Formula  Space group  System  Functional  Density of states within about 0.2 eV of the Fermi level [states/eV per atom]
Sr2Au2Al  Fdd2  (100) surface, 10.8 Å film  r2SCAN meta-GGA  0.451
AlMgY  P63/mmc  (10-10)-oriented surface, 8.7 Å film  HSE06 hybrid DFT  0.843
AlNiTh  P-62m  -  DFT (PBEsol)  0.467
Pd3Se  Cmcm  (100)-oriented surface, 7.7 Å film  optB88-vdW  0.607
Pd12W  Im-3  (001)-oriented surface, 7.3 Å film  HSEsol  0.497
IrNi2Zn3Zr3  P-62m  (10-10)-oriented surface, 12.2 Å film  r2SCAN meta-GGA  0.707
Pt2Si3  P63/mmc  (10-10)-oriented surface, 10.1 Å film  DFT (PBEsol)  0.436
Nb2Si2Ti  P4/mbm  (101)-oriented surface, 9.2 Å film  HSE06 hybrid DFT  0.351